At the r2SCAN level, rhombohedral ruthenium cobalt nickel silicide (RuCo2Ni2Si10) [R3m] (at a pressure of 6 GPa) shows a change in cell volume of -2.971 %. According to HSE06, marcasite-type IrN2 (remark: doubtful: it includes the strain energy of another functional's geometry) has a ΔHf of 0.4 eV per atom. According to PBEsol, BaMgAu2Zn [F222] (F222 order) has a computed Eg of 0.0 eV. According to vdW-DF3-opt2, triclinic C12H16NiO2S8 [P-1] (remark: doubtful) has a directionally averaged hole effective mass (harmonic mean) of 1.728 m_0.